Computed values

BeAl2Ge2As4 [P1] was studied in r2SCAN+rVV10, where its net magnetic moment equals 0.00 μB per atom.
Within r2SCAN+U, triclinic Ba2NiPdO5 [P-1] is found to have a net magnetic moment of 0.00 μB per atom.
Within r2SCAN+rVV10, Ag5S3 [P-43m] is found to have a net magnetic moment of 0.00 μB per atom.
tetragonal Zr2Ta2Mn3 [I4/mmm] was studied in r2SCAN meta-GGA, where its net magnetic moment equals 0.00 μB per atom.
Within r2SCAN meta-GGA, tetragonal ScW [P4/nmm] (remark: the magnetic order is undecided) is found to have a net magnetic moment of 0.28 μB per atom.
orthorhombic BiAsS3 [Pmc21] was studied in r2SCAN+rVV10, where its net magnetic moment equals 0.00 μB per atom.
triclinic Sr3La3Al3Ti2ReO18 [P1] was studied in HSE06 hybrid DFT, where its net magnetic moment equals 0.00 μB per atom.
orthorhombic BiIr2O7 [Pmm2] was studied in r2SCAN+rVV10 (remark: the magnetic order is undecided), where its net magnetic moment equals 0.10 μB per atom.
Within r2SCAN meta-GGA, hexagonal Li2Ti2Te3 [P63/mmc] (remark: the magnetic order is undecided) is found to have a net magnetic moment of 0.00 μB per atom.
Within r2SCAN meta-GGA, cubic Ti4FeCo [F-43m] is found to have a net magnetic moment of 0.04 μB per atom.
monoclinic C36N2S5 [C2] was studied in r2SCAN+rVV10, where its net magnetic moment equals 0.00 μB per atom.
antipolar orthorhombic ZrO2 was studied in DFT (PBEsol), where its net magnetic moment equals 0.00 μB per atom.
triclinic W2RuSi3 [P1] was studied in r2SCAN meta-GGA, where its net magnetic moment equals 0.00 μB per atom.
tetragonal K2Mn3AlGe4 [P4/nmm] was studied in r2SCAN meta-GGA, where its net magnetic moment equals 0.00 μB per atom.
Within r2SCAN meta-GGA, orthorhombic ScNi2Al2Si [Cmcm] is found to have a net magnetic moment of 0.00 μB per atom.
Within r2SCAN+rVV10, CuCo2Se3 [P21/m] is found to have a net magnetic moment of 0.00 μB per atom.
Within r2SCAN+U, triclinic SrMn(CO3)2 [P-1] is found to have a net magnetic moment of 0.00 μB per atom.
Within r2SCAN+rVV10, triclinic Pd2Sn2S15 [P1] is found to have a net magnetic moment of 0.00 μB per atom.
monoclinic CaLa2IrO6 [P21/m] was studied in r2SCAN+rVV10 (remark: the magnetic order is undecided), where its net magnetic moment equals 0.00 μB per atom.
Within r2SCAN meta-GGA, tetragonal ordered Mg0.5Zn2.5Ir [P4/mmm] is found to have a net magnetic moment of 0.00 μB per atom.
trigonal Mg4InPSe4 [P3m1] was studied in r2SCAN+rVV10, where its net magnetic moment equals 0.00 μB per atom.
Within r2SCAN meta-GGA, monoclinic NaCaCd2GeBi [P21/m] is found to have a net magnetic moment of 0.00 μB per atom.
Within r2SCAN meta-GGA, orthorhombic Y5Cu6 [Cmmm] is found to have a net magnetic moment of 0.00 μB per atom.
trigonal BiInTe [P-3m1] was studied in optB86b-vdW, where its net magnetic moment equals 0.00 μB per atom.
Within r2SCAN meta-GGA, TaRh3Ge3 [P63/mmc] is found to have a net magnetic moment of 0.00 μB per atom.
Within r2SCAN meta-GGA, triclinic NiRuTe4 [P-1] is found to have a net magnetic moment of 0.00 μB per atom.
Within r2SCAN+rVV10, Ga2RuOS2 [P21] is found to have a net magnetic moment of 0.00 μB per atom.
Within r2SCAN meta-GGA, orthorhombic W2RhZn [Cmme] is found to have a net magnetic moment of 0.00 μB per atom.
Within r2SCAN meta-GGA, orthorhombic Ca3Sn [Pnma] is found to have a net magnetic moment of 0.00 μB per atom.
trigonal Mg2Ga2Tc2O9 [P-3c1] was studied in r2SCAN meta-GGA, where its net magnetic moment equals 0.00 μB per atom.
Within r2SCAN+rVV10, orthorhombic SrI2 [Pbca] is found to have a net magnetic moment of 0.00 μB per atom.
Within r2SCAN meta-GGA, orthorhombic Ni3Pd5Te [Amm2] is found to have a net magnetic moment of 0.00 μB per atom.